Simulation summary

compound & space group & system & theory & remark & surface energy γ [J/m^2] \\
\hline
rock-salt SrS & Fm-3m & (100) surface & r²SCAN & - & 0.5 \\
In$_{4}$AsP$_{3}$ (111) surface & #38 & - & r²SCAN & - & 0.8 \\
BaPt2Ga3 & Cmcm & (100) surface & r²SCAN & - & 0.9 \\
Zr$_{3}$SiO$_{8}$ (103) surface & #121 & - & r²SCAN & - & 1.5 \\
half-Heusler CoVSb (110) surface & - & - & r²SCAN & - & 1.2 \\
ScTe$_{2}$ (011) surface & #71 & - & r2SCAN+rVV10 & - & 0.4 \\
NbKTeO$_{6}$ (0001) surface & #163 & - & r²SCAN & may be polar & 0.8 \\
Ru$_{3}$Re (0001) surface & #194 & - & r²SCAN & - & 2.9 \\